DFT results

Task: estimate the PBE0 result for the In-Si pair ($\mathrm{In_{Hf}}$–$\mathrm{Si_{Hf}}$) in monoclinic HfO$_{2}$.
Answer: (0/-1) thermodynamic transition level above the valence band edge 1.50 eV